Calculated properties

Calculations on MnIrO4 (Cmmm) with r2SCAN+U yield a mean Bader effective charge QB of Mn of 1.95 e, a mean Bader effective charge QB of Ir of 2.02 e and a mean Bader effective charge QB of O of -0.99 e.
Calculations on Sr₅Pt₂Zn₅ (C2/m) with DFT (r2SCAN) yield a mean Bader effective charge QB of Sr of 1.31 e, a mean Bader effective charge QB of Pt of -1.59 e and a mean Bader effective charge QB of Zn of -0.68 e.
With DFT (r2SCAN), we obtain for ScZn₂Si (P4/mmm) a mean Bader effective charge QB of Sc of 1.43 e, a mean Bader effective charge QB of Zn of -0.22 e and a mean Bader effective charge QB of Si of -0.99 e.
With DFT (r2SCAN), we obtain for TaVMoFe (F4̄3m) a mean Bader effective charge QB of Ta of 0.57 e, a mean Bader effective charge QB of V of 0.82 e, a mean Bader effective charge QB of Mo of -0.77 e and a mean Bader effective charge QB of Fe of -0.62 e.
Calculations on Ni₅Pt₃ (P4/mmm) with DFT (r2SCAN) yield a mean Bader effective charge QB of Ni of 0.25 e and a mean Bader effective charge QB of Pt of -0.42 e.
Calculations on Y₂Sc₄Ni₃C₃ (C2/c) with DFT (r2SCAN) yield a mean Bader effective charge QB of Y of 1.74 e, a mean Bader effective charge QB of Sc of 1.60 e, a mean Bader effective charge QB of Ni of -1.13 e and a mean Bader effective charge QB of C of -2.17 e.
With DFT (r2SCAN), we obtain for Y₂PtAuGa₄ (Amm2) a mean Bader effective charge QB of Y of 1.69 e, a mean Bader effective charge QB of Pt of -1.64 e, a mean Bader effective charge QB of Au of -1.46 e and a mean Bader effective charge QB of Ga of -0.07 e.
With DFT (r2SCAN), we obtain for PtGe₂ (P2₁/c) a mean Bader effective charge QB of Pt of -0.91 e and a mean Bader effective charge QB of Ge of 0.45 e.
Calculations on SrMgCu₂Ga₂ (P3̄m1) with DFT (r2SCAN) yield a mean Bader effective charge QB of Sr of 1.39 e, a mean Bader effective charge QB of Mg of 1.59 e, a mean Bader effective charge QB of Cu of -0.83 e and a mean Bader effective charge QB of Ga of -0.66 e.
Calculations on CsRbPuO₃ (C2/c) with r2SCAN+U yield a mean Bader effective charge QB of Cs of 0.81 e, a mean Bader effective charge QB of Rb of 0.85 e, a mean Bader effective charge QB of Pu of 2.27 e and a mean Bader effective charge QB of O of -1.31 e.
Calculations on CsYUSe₅ (Cmcm) with r2SCAN+rVV10 yield a mean Bader effective charge QB of Cs of 0.80 e, a mean Bader effective charge QB of Y of 1.95 e, a mean Bader effective charge QB of U of 1.97 e and a mean Bader effective charge QB of Se of -0.94 e.
Calculations on ScTiB₄ (P6/mmm) with DFT (r2SCAN) yield a mean Bader effective charge QB of Sc of 1.53 e, a mean Bader effective charge QB of Ti of 1.59 e and a mean Bader effective charge QB of B of -0.78 e.
With r2SCAN+rVV10, we obtain for AgGa₅Se₈ (P4̄2m) a mean Bader effective charge QB of Ag of 0.30 e, a mean Bader effective charge QB of Ga of 1.06 e and a mean Bader effective charge QB of Se of -0.70 e.
Calculations on Ca₂Cu₉Zn₃ (C222) with DFT (r2SCAN) yield a mean Bader effective charge QB of Ca of 1.35 e, a mean Bader effective charge QB of Cu of -0.32 e and a mean Bader effective charge QB of Zn of 0.06 e.
Calculations on Ba₂MgAl₃Ge₄ (P4̄m2) with DFT (r2SCAN) yield a mean Bader effective charge QB of Ba of 1.22 e, a mean Bader effective charge QB of Mg of 1.49 e, a mean Bader effective charge QB of Al of 1.22 e and a mean Bader effective charge QB of Ge of -1.90 e.
Calculations on NiAu₅ (Cmmm) with DFT (r2SCAN) yield a mean Bader effective charge QB of Ni of 0.42 e and a mean Bader effective charge QB of Au of -0.08 e.
Calculations on ZrZn₂ (P6₃/mmc) with DFT (r2SCAN) yield a mean Bader effective charge QB of Zr of 1.44 e and a mean Bader effective charge QB of Zn of -0.72 e.
With r2SCAN+rVV10, we obtain for Bi₇IrBr₁₂ (R3̄m) a mean Bader effective charge QB of Bi of 1.09 e, a mean Bader effective charge QB of Ir of -1.26 e and a mean Bader effective charge QB of Br of -0.53 e.
With DFT (r2SCAN), we obtain for Ca3Pd4Sb2 (C2/m) a mean Bader effective charge QB of Ca of 1.42 e, a mean Bader effective charge QB of Pd of -0.84 e and a mean Bader effective charge QB of Sb of -0.45 e.
Calculations on Zr₅Rh₆Zn (Immm) with DFT (r2SCAN) yield a mean Bader effective charge QB of Zr of 1.62 e, a mean Bader effective charge QB of Rh of -1.38 e and a mean Bader effective charge QB of Zn of 0.19 e.
With r2SCAN+rVV10, we obtain for BaSn₂O₂(OH)₂ (P2₁/m) a mean Bader effective charge QB of Ba of 1.63 e, a mean Bader effective charge QB of Sn of 1.28 e, a mean Bader effective charge QB of O of -1.33 e and a mean Bader effective charge QB of H of 0.57 e.
With r2SCAN+U, we obtain for NaPuMoO₄(SO₄) (I4̄) a mean Bader effective charge QB of Na of 0.91 e, a mean Bader effective charge QB of Pu of 2.31 e, a mean Bader effective charge QB of Mo of 2.80 e, a mean Bader effective charge QB of S of 4.07 e and a mean Bader effective charge QB of O of -1.26 e.
With DFT (r2SCAN), we obtain for SrAu₂Ge₂ (P4/nmm) a mean Bader effective charge QB of Sr of 1.45 e, a mean Bader effective charge QB of Au of -0.84 e and a mean Bader effective charge QB of Ge of 0.11 e.
Calculations on La8RuAg2C (P-1) with DFT (r2SCAN) yield a mean Bader effective charge QB of La of 0.84 e, a mean Bader effective charge QB of Ru of -1.85 e, a mean Bader effective charge QB of Ag of -1.46 e and a mean Bader effective charge QB of C of -1.99 e.